[r2SCAN meta-GGA] Cu8Ni5Te2 (space group Amm2): cell volume per atom = 13 Å³/atom
[r2SCAN+rVV10] DyRbS2 (space group R-3m), (0001) slab: surface energy γ = 0.7 J m-2